First-principles data

| formula | space group | system | functional | remark | result |
|---|---|---|---|---|---|
| Ta2Co | I4/mcm | -2% biaxial strain in the (110) plane | r²SCAN | doubtful: the average over energy may be far from the value at the Fermi level itself, and can even change the other way | density of states within about 0.2 eV of the Fermi level 0.799 states/eV per atom |
| AuTaS$_3$ | #63 | under 12 GPa pressure | GGA-PBEsol | - | density of states within about 0.2 eV of the Fermi level 0.064 states/eV per atom |
| Ti$_3$Sn | #59 | - | r²SCAN | - | density of states within about 0.2 eV of the Fermi level 1.051 states/eV per atom |
| Fe$_7$Ir | #123 | - | GGA-PBEsol | - | density of states within about 0.2 eV of the Fermi level 0.847 states/eV per atom; spin polarisation near the Fermi level 26.86 %; shear modulus (Hill average) 98.20 GPa; Young's modulus (Hill average) 255.3 GPa; elastic constant C11 365.3 GPa; elastic constant C12 97.82 GPa |